Calculated properties

Formula & Space group & Case & Method & Remark & Result \\
\hline
orthorhombic Hf0.5Zr0.5O2 between W(001) electrodes & - & W atom (bonded to 1 F at 2.20 Å and 7 W at 2.60 to 3.28 Å; bonded to the added F; in the electrode's outer plane that the polarization points towards) at F on O's site (2.1 Å into the orthorhombic Hf0.5Zr0.5O2 from the electrode's outer plane that the polarization points towards) in a stack & LAK ΔSCF on r2SCAN geometries & atoms' shifts narrowly missed their lab check; one small model of the interface & E$_{B}$(W 4f, with defect) − E$_{B}$(W 4f, same atom without defect) -0.13 eV \\
α-germanium & - & Va$_\text{Ge}$-Sb$_\text{Ge}$ pair, at the measured lattice, charge -2, spin 1/2, about Cs symmetry, nucleus: Ge with 4 Ge at 2.46 to 2.53 Å, 2.53 Å from the atom with the most spin, mean of 2 alike & DD-PBE0 on HSE06 geometries & probably depends on the cell's size; the isotropic part lacks core polarization & isotropic component of the germanium-73 hyperfine tensor -17.9 MHz; ⁷³Ge axial hyperfine parameter b (defined by A∥ = a + 2b) -2.83 MHz \\
gas-phase formation of SiCl$_{2}$I$_{2}$ and H$_{2}$ from SiHCl$_{2}$I and HI by protonolysis & - & - & transition-state theory with Eckart tunneling on PW6B95-D3(BJ)//ωB97X-D3(BJ) & the same calculation in ωB97M-V missed its lab check on rates & log10 of the high-pressure-limit rate constant (cm³ molecule⁻¹ s⁻¹) at 100 °C -37.1; log10 of the high-pressure-limit rate constant (cm³ molecule⁻¹ s⁻¹) at 200 °C -32.2; log10 of the high-pressure-limit rate constant (cm³ molecule⁻¹ s⁻¹) at 300 °C -28.9; log10 of the high-pressure-limit rate constant (cm³ molecule⁻¹ s⁻¹) at 400 °C -26.5 \\
amorphous In-Zn oxide (In:Zn = 1:1) & - & In atom (bonded to 5 O at 2.07 to 2.20 Å), defect-free, quenched sample 5 & HSE06 on r2SCAN geometries & such values missed their lab check, which had only other elements; a learned potential made the glass & C_Q(¹¹⁵In) -86 MHz \\
gas-phase formation of WH$_{4}$Cl$_{2}$ and HCl from WH$_{3}$Cl$_{3}$ and H$_{2}$ by protonolysis & - & - & ωB97X-D3(BJ) & - & r(W–H) for the bond formed in the first product 1.67 Å; Mayer bond order of the new W-H bond in the first product 0.90; Hirshfeld stockholder charge on the first product's tungsten atom 0.42 e; d(H–Cl) of the new bond in the second product 1.28 Å; H-Cl Mayer BO (bond formed, product 2) 0.99 \\
fluorinated β-Ga2O3(010), with 2.9 terminal F and 8.7 bridging F per nm² & - & surface Ga atom (bonded to 2 O and 2 F, and to 2 Cl of the adsorbate; 0.9 Å below the adsorbate-free surface's top heavy atom) beside reacted HfCl4 (split into Cl3Hf (on F and Ga) and Cl (on Ga)), coverage 0.73 per nm² & r2SCAN+rVV10 & the surface is metastable, as it has a lower form; other products may be lower & minimum Ga–O bond length 1.89 Å; largest bonded Ga–O distance 1.92 Å; minimum Ga–F bond length 1.94 Å; largest bonded Ga–F distance 2.00 Å; shortest surface–adsorbate Ga–Cl distance 2.45 Å; longest surface–adsorbate Ga–Cl bond 2.57 Å \\
gallium impurity occupying the titanium site at a head-to-tail 90° domain wall parallel to (101) in the tetragonal phase of PbTiO$_{3}$ & - & charge state -1, defect at fractional coordinates (0.5, 0.5, 0.5) of the nonpolar parent cell, one defect per 89 Å² of domain wall & r2SCAN on r2SCAN+rVV10 geometries & not checked against measurements; the periodic cell distorts the wall's potential step; uncorrected for its images' field, which can attract the wall & energy of attraction between the defect and the domain wall (negative if they repel) 0.085 eV; absolute difference in defect energy between the two domains 0.001 eV \\
disilicon dinitride oxide (Si$_{2}$N$_{2}$O) & Cmc2$_{1}$, #36 & Ge$_\text{Si}$ defect, M$_{tot}$ = 1 μ_B at q = -1, M$_{tot}$ = 0 μ_B at q = -2 & HSE06 & one charge is never the lowest (negative U); it has rearranged away from the named sites; the same atoms are lower as another defect & (−/2−) double acceptor level above the valence band 4.97 eV; (−/2−) double acceptor level below the conduction band 1.62 eV \\
monoclinic hafnium(IV) oxide & - & S$_\text{O}$-Mg$_\text{Hf}$ pair, most stable configuration of each charge state & HSE06 & not checked against measurements & relaxation volume of the defect with charge +2, electron chemical potential at the VBM 7.4 Å^3; Ω$_{rel}$ for q = +2 with E$_{F}$ at the conduction-band minimum 7.5 Å^3; formation energy shift per percent of tensile biaxial (001) strain, q = +2, at E$_{F}$ = E$_{V}$ -142 meV/%; strain coefficient of the formation energy for uniaxial stress along [100], tension positive, charge state q = +2, E$_{F}$ = VBM -16 meV/% \\
amorphous In-Zn oxide (In:Zn = 1:2) & - & O atom (of a hydroxyl; neighbours Zn at 2.11 Å (which has 5 O), Zn at 2.13 Å (4 O), In at 2.32 Å (5 O); H at 0.989 Å; 0.99 Å from the defect) at interstitial H (charge +1; as a hydroxyl; nearest metals Zn at 2.4 Å, Zn at 2.5 Å, Zn at 2.6 Å, In at 2.7 Å and Zn at 3.0 Å), 1 eV broadening, energy scale calibrated to ZnO's measured peak & r2SCAN with half a core hole & such values missed their lab check; a learned potential made the glass & O K-edge absorption threshold (taken at a cross-section of 0.25 Mb) 533.34 eV; O K-edge absorption centroid position in the 528–548 eV window 539.74 eV; oxygen K-shell absorption peak energy E$_{p}$ (only peak) 539.2 eV \\
gaseous GaOBr & - & name: bromooxogallium & G0W0@ωB97X-D3(BJ)//ωB97X-D3(BJ) & not checked against measurements & BE of occupied level 8 (levels counted from the highest, degeneracies grouped) 29.2 eV \\
wurtzite-structure ZnO with 8.33% cation-site occupancy by indium and 4.17% charge-compensating metal-site vacancies & - & fully relaxed, single Zn$_{42}$In$_{4}$O$_{48}$ SQS & PBEsol & not checked against measurements & a-axis lattice constant 3.269 Å; c-axis length 5.199 Å \\
bare Si0.5Ge0.5(100), with buckled dimers (p(2×2)) & - & etch step (*Ge)(*GeF)(*Si)SiF → the surface without it + SiF2(g) (SiF2 leaving, with its neighbour's F; once the site has reacted with 1 F2), 1.22 nm² cell & r2SCAN+rVV10 & not checked against measurements; for the first to leave a perfect terrace; it's only for a move to another site; one random arrangement of the alloy & energy change to the adsorbed products prior to desorption 2.65 eV \\
SiH$_{3}$CH$_{3}$(ads) → CH$_{3}$(ads) + SiH$_{3}$(ads) on NbSi$_{2}$(10$\bar{1}$2) (Si termination, F precoverage 16.3 nm⁻²) & - & 1.53 nm² surface supercell & r2SCAN+rVV10//rev-vdW-DF2 & the same calculation in rev-vdW-DF2 missed its lab check on clean surfaces' barriers; the surface itself rearranges; it may split as it lands; the layer has a lower arrangement that the search missed; the layer rearranges into a higher form than its reference, and a lower one may exist; may include a further rebuilding of the surface; a lower path, on which other bonds change too, may exist & activation barrier relative to the adsorbed reactant 4.99 eV \\
wurtzite gallium mononitride & P6$_{3}$mc, #186 & Mn$_\text{Ga}$-As$_\text{N}$ pair, most stable configuration of each charge state & r2SCAN & not checked against measurements & relaxation volume of the defect with charge -1, electron chemical potential at the VBM 19.9 Å^3; Ω$_{rel}$ for q = -1 with E$_{F}$ at the conduction-band minimum 14.2 Å^3; formation energy shift per percent of tensile biaxial (001) strain, q = -1, at E$_{F}$ = E$_{V}$ -376 meV/%; strain coefficient of the formation energy for uniaxial stress along [100], tension positive, charge state q = -1, E$_{F}$ = VBM -127 meV/% \\
initially bare tetragonal SrTiO3(001), TiO2-ended, after adsorbing 2.5 HBr per nm² & - & 1.21 nm² cell & r2SCAN+rVV10 & a rebuilt layer, which a real surface needn't reach & surface-modification-induced change in vacuum level relative to the electrostatic potential at the slab center 1.08 eV \\